DFT results

Formula	Functional	Result
Pt-first type-A NiSi₂ contact to 3 × 10²⁰ cm⁻³ doped Si with 1/3 monolayer of Sb in atomic plane 0	PBEsol interface lineup with HSE06 bulk band edges including spin-orbit coupling	Schottky barrier height for electrons 0.500 eV
La on 3-plane ZnSe on GaAs(110)	LDA	Schottky barrier height for electrons 0.732 eV; work of separation (WoS) 1.18 J m⁻²
Y₃Si₅–Si junction (B fraction 1/3 in atomic layer 1, doping density N = 3 × 10²⁰ cm⁻³)	PBE	Schottky barrier height for electrons 0.154 eV; work of separation (WoS) 2.17 J m⁻²; depth of the Fermi level in the slab's own bands 0.00 eV; log₁₀(p-type contact resistivity ρc) -8.66 Ω cm²
Ir on 3-plane AlP on GaAs(110)	LDA	Schottky barrier height for electrons 1.22 eV; log₁₀(midgap DOS) 13.26 per eV and cm²; work of separation (WoS) 2.30 J m⁻²
La–MgS–InP(110) heterostructure with 2 atomic planes of MgS	LDA	Schottky barrier height for electrons 1.22 eV
Al contact on Si(110) with 3 monolayers of AlP in between	r2SCAN	Schottky barrier height for electrons 1.05 eV
Zr3Si5 on Si, 2/3 Ga in plane 2, doped to 2.5 × 10²⁰ cm⁻³	LDA	Schottky barrier height for electrons 0.324 eV; work of separation (WoS) 2.94 J m⁻²; depth of the Fermi level in the slab's own bands 0.00 eV; log10 specific contact resistivity, n-type -8.99 Ω cm²; log₁₀(p-type contact resistivity ρc) -8.94 Ω cm²
Ca–CdS–InP(110) heterostructure with 2 atomic planes of CdS	LDA	Schottky barrier height for electrons 0.469 eV; log₁₀(midgap DOS) 13.96 per eV and cm²; work of separation (WoS) 1.41 J m⁻²; Fermi-level pinning factor S 0.22
CoSi₂-contacted silicon with a type-B interface and 1/3 P occupancy of plane 2 at a doping level of 3×10²⁰/cm³	LDA	Schottky barrier height for electrons 0.133 eV; work of separation (WoS) 3.14 J m⁻²; depth of the Fermi level in the slab's own bands 0.00 eV; log10 specific contact resistivity, n-type -9.30 Ω cm²
Au/GaP(110) interface with an interlayer of 1 atomic layers of Si	PBE	Schottky barrier height for electrons 1.53 eV; work of separation (WoS) 2.05 J m⁻²; Fermi-level pinning factor S 0.047
Ca contact on Si(110) with 3 monolayers of ZnS in between	PBE	Schottky barrier height for electrons 0.694 eV; log₁₀(midgap DOS) 12.88 per eV and cm²; work of separation (WoS) 1.04 J m⁻²
Ti contact on Si(110) with 3 monolayers of ZnSe in between	LDA	Schottky barrier height for electrons 0.835 eV; work of separation (WoS) 1.26 J m⁻²
Au–BeTe–GaP(110) heterostructure with 2 atomic planes of BeTe	LDA	Schottky barrier height for electrons 1.87 eV; log₁₀(midgap DOS) 13.48 per eV and cm²; work of separation (WoS) 1.48 J m⁻²; Fermi-level pinning factor S 0.31
Pt on 3-plane Si on GaAs(110)	r2SCAN	Schottky barrier height for electrons 0.730 eV
Ti–AlP–GaP(110) heterostructure with 3 atomic planes of AlP	LDA	Schottky barrier height for electrons 1.88 eV; log₁₀(midgap DOS) 13.18 per eV and cm²; work of separation (WoS) 2.49 J m⁻²
Pt on H-terminated InP(110)	r2SCAN	Schottky barrier height for electrons 0.280 eV